Computed values

## (100) In3P2As surface (space group #31), 6.3 Å thick film
LDA results
calculated smallest direct gap: 0.953 eV

## (100) AgCd2GaO4 surface (space group #121), 10.2 Å thick film
r²SCAN results
calculated smallest direct gap: 0.670 eV

## HgGa2Se2 (space group C2/m), (010) surface, 7.5 Å film
HSE06 results
calculated smallest direct gap: 1.047 eV

## (100) ScCuSSe surface (space group #12), 18.6 Å thick film
r²SCAN results
calculated smallest direct gap: 0.979 eV